rev-vdW-DF2 gives CH3CH2I(ads) → CH3CHI(ads) + H(ads) on MeCp-covered Ir(111) (1.9 MeCp/nm²) (surface cell area 1.61 nm²) (remark: the barrier may be too high, as the path starts above the reactants' lowest state) a C-H separation at the saddle point for the dissociating bond of 1.27 Å, an imaginary frequency of the transition state (magnitude, rigid slab) of 355 cm^-1, a net adsorbate charge at the transition state from Bader analysis of 0.12 e and a ZPVE correction to the forward barrier height of -0.13 eV.
rev-vdW-DF2 predicts that the reaction CH2CHCH2* → CH2CHCH* + H* on Al/Cu-terminated θ-CuAl2(101) has a C-H separation at the saddle point for the dissociating bond of 1.54 Å, an imaginary frequency of the transition state (magnitude, rigid slab) of 1064 cm^-1, a net adsorbate charge at the transition state from Bader analysis of -1.34 e and a ZPVE correction to the forward barrier height of -0.19 eV.
rev-vdW-DF2 gives the reaction Ti(C6H6)2* → Ti(cyclo[CCHCHCHCHCH])(C6H6)* + H* on Si-terminated C54-TiSi2(111) precovered with 17.6 Ti per nm² (surface cell area 1.82 nm²) (remark: the surface itself rearranges) a C-H separation at the saddle point for the dissociating bond of 1.48 Å and an imaginary frequency of the transition state (magnitude, rigid slab) of 921 cm^-1.